With r2SCAN, we obtain for Zn2MoO5 (No. 5) a bulk modulus of 131 GPa.
Calculations on YMo4N5 (No. 26) with r2SCAN yield an energy of formation of -0.85 eV per atom.
With r2SCAN+DMFT at 600 K with a fixed double counting, paramagnetic, we obtain for Li4Hf2TiS6 (No. 11) (double counting: fixed, bands: r2scan, kelvin: 600) a paramagnet's gap by DMFT of 0.0 eV, a mass enhancement by DMFT of 1.48, an electronic heat capacity coefficient γ by DMFT, per formula unit of 16.7 mJ/(mol K²), a paramagnet's largest lasting local moment along one axis by DMFT of 0.55 μB and a largest instantaneous local moment along one axis by DMFT of 1.58 μB.
Calculations on Ba3B19O7 (No. 31) with r2SCAN yield a calculated least direct gap of 0.19 eV.
With r2SCAN, we obtain for Ni2CoSe6 (No. 61) a bulk modulus of 81 GPa.
Calculations on Co9Si (No. 74) with r2SCAN yield a density of 8.46 g/cm³, an energy above competing phases of 68 meV/atom, a cohesive energy of 4.75 eV/atom and a states at Fermi level of 0.83 per eV per atom.
With r2SCAN+U, we obtain for YNiInO5 (Pbam) (no spin) a calculated least direct gap of 1.26 eV.
Calculations on SrYAlTiO6 (No. 7) with r2SCAN yield a net moment of 0.00 μB per atom.
With r2SCAN, we obtain for Na2SnOsO6 (No. 2) a density of 5.89 g/cm³, an energy above competing phases of 72 meV/atom and a cohesive energy of 4.62 eV/atom.
Calculations on SnMo2O7 (No. 52) with r2SCAN+rVV10 yield a volume of 11.6 Å³ per atom.
With r2SCAN, we obtain for CuBS2 (P-42m) a volume of 18.3 Å³ per atom.
With HSE06, we obtain for RbBe(BF4)F2 (No. 6) a calculated least direct gap of 9.15 eV.
With r2SCAN, we obtain for HfPt3In5 (No. 156) a net moment of 0.00 μB per atom.
With r2SCAN+rVV10, we obtain for BiMoO3 (No. 2) an energy of formation of -1.72 eV per atom.
Calculations on MgAg4Bi2 (No. 147) with r2SCAN+rVV10 yield an energy of formation of -0.02 eV per atom.
With HSE06, we obtain for MnCuP (P-62m) a calculated band gap of 0.00 eV.